DFT results

formula  space group  case  theory  remark  computed energy gap [eV]
WMoO6  P4mm  -  DFT-PBE  doubtful: the gap is so narrow that the bands may be crossed or inverted  0.10
AsGaIn2Sb2  Imm2, orthorhombic  +2.4% biaxial strain in the (010) plane  DFT-HSE06  -  0.00